Calculated properties

thermal ALD of NiSi on Ni/Si-terminated NiSi(111) from Ni(Me-amd)2, then Si2Cl6, then H2, doses: 10 Pa for 2 s then 100 Pa for 10 s then 100 Pa for 10 s, with 5 s purges, Me-amd: N,N'-dimethylacetamidinate
functional: a mean-field microkinetic model on rev-vdW-DF2 (worse than guessing on published processes)
remark: this model missed its lab check; growth from the precursor alone may be false; the precursor already loosens a ligand as it lands; the model has no sink for the precursor's carbon, so any that stays limits growth; no growth of NiSi, with solid C favoured; that may be false, as this functional puts deposition too far uphill
net GPC (Ni, 100 °C): 0.00 atoms/nm²
net GPC (Si, 100 °C): 0.00 atoms/nm²

Ni(CH$_2$CHCH$_2$)$_2$/purge/SiH$_2$Cl$_2$/purge thermal ALD cycle for Ni$_2$Si on δ-Ni$_2$Si(100) (Ni-terminated, axes ordered b < a < c), doses: 10 Pa for 2 s then 100 Pa for 10 s, with 5 s purges
functional: a mean-field microkinetic model on r²SCAN+rVV10//rev-vdW-DF2 (worse than guessing on published processes)
remark: this model missed its lab check; growth from the precursor alone may be false; the precursor already loosens a ligand as it lands; the model has no sink for the precursor's carbon, so any that stays limits growth; some by-products' volatility is assumed; unlimited, CVD-like growth from an endless supply of gas, off the film's composition, with solid C favoured
net GPC (Ni, 400 °C): 24000 atoms/nm²
net GPC (Si, 400 °C): 47000 atoms/nm²